Simulation summary

DFT (PBEsol) predicts that LuScZnIn (I4/mmm) (+3% biaxial strain in the (110) plane, other dimensions held) has a lowest zone-center optical phonon frequency (negative if imaginary) of 62.00 cm⁻¹. hybrid DFT (HSE06) predicts that Mn2PtGe (P4/mmm, #123) (-3.6% uniaxial deformation along [100]) has a lowest zone-center optical phonon frequency (negative if imaginary) of 85.90 cm⁻¹. SG4 gives V2WTi (Fm-3m) (at 3 GPa) a lowest zone-center optical phonon frequency (negative if imaginary) of 188.7 cm⁻¹. DFT (PBEsol) gives CrMn2Ni (P4/mmm, #123) (+0.75% uniaxial deformation along [100]) (remark: doubtful) a lowest zone-center optical phonon frequency (negative if imaginary) of 187.3 cm⁻¹. r2SCAN+D3(BJ) predicts that SnPt3S8 (C2/m) (on the lattice of SnPt3Se8) has a lowest zone-center optical phonon frequency (negative if imaginary) of 16.77 cm⁻¹. EAM (force field) predicts that Mo2Co3Ag (P-6m2) (on the lattice of Mo2Co3Ni) has a lowest zone-center optical phonon frequency (negative if imaginary) of 54.83 cm⁻¹. r2SCAN+D3(BJ) predicts that Cu2SiO3 (Cmc21, #36) has a lowest zone-center optical phonon frequency (negative if imaginary) of 23.41 cm⁻¹. rVV10 gives PtPdSe4 (P21/c, #14) a lowest zone-center optical phonon frequency (negative if imaginary) of 15.49 cm⁻¹.